At the RPBE level, zinc monoselenide (space group F-43m, cubic) (pure shear stress on the (111) plane in the [11-2] direction) (remark: the same calculation in r2SCAN missed its lab check; another distortion may set in much earlier) shows a theoretical strength in shear τ_th (first local maximum of the Cauchy stress) of 4.50 GPa.